Computed values

formula  space group  functional  remark  formation energy [eV/atom]
Ba4HgPb2  R-3m  MS2  doubtful: it includes the strain energy of another functional's geometry  -0.6
ZrSn2SSe5  P3m1  rev-vdW-DF2  -  -0.7
PbHg4SeTe4  Imm2  optB88-vdW  -  -0.2
Bi2RuTiO6  R-3m  DFT-PBEsol  -  -1.7
Ni2CuS6  C2/m  MACE-MPA-0 (machine-learned potential)  doubtful: it includes the strain energy of another functional's geometry  -0.1
SrAg2Sn3  P6/mmm  PBEsol+D3(BJ)  -  -0.3
Mg4La4CdHg3In4  P-43m  r²SCAN+SOC  -  -0.5
Sn4S3Se  Amm2  r²SCAN+rVV10  -  -0.5